[DFT-r2SCAN] Mn2FeNi [P4/mmm]: largest site-resolved magnetic moment = 3.63 Bohr magnetons, magnetization = 0.47 T, Fermi-level spin polarization magnitude = 81 %, ferromagnetic stabilization energy relative to the lowest competing magnetic order = -76 meV per magnetic atom